Formula  Space group  Method  Atomic volume [Å³ per atom]
orthorhombic Br1 Cl3 Ge1 Na2  Amm2  LDA  23.4